DFT results

[HSE06] alpha-Al2O3 (space group R-3c), Ge_i diffusion, path: the lowest for long-range travel, charge +4 (remark: not checked against measurements): diffusion energy barrier = 3.56 eV